Q: What does HSE06 give for LuAlO3 (#74)?
A: The theoretical band gap is 6.29 eV.